Within PBEsol, matlockite-type CaFCl (at 5 gigapascals) is found to have a softest optical mode frequency at q = 0 (negative if unstable) of 158.8 1/cm, an average ε∞ of 3.249, a mean long-wavelength refractive index of 1.802 and an extraordinary minus ordinary refractive index of -0.032. In experiments on CaFCl (rorisite, P4/nmm) at ambient pressure, the refractive index is 1.635 (at 589 nm, along c).

A sheet of PtSe2 was studied in PBEsol (remark: without LO-TO splitting), where its maximum zone-center phonon frequency (no LO-TO splitting) equals 231 1/cm.

Au₃In₂Ag (space group C2/m) (at 6 gigapascals) was studied in rev-vdW-DF2, where its near-Fermi-level density of states (DOS, window half-width ≈ 0.2 eV) equals 0.284 states/eV per atom.

Within PBEsol, Ta₂Cr₃NbC₆ (space group Pmmm) (uniaxially strained by -0.75% along [010]) is found to have a magnetic moment per atom of 0.51 Bohr magnetons per atom.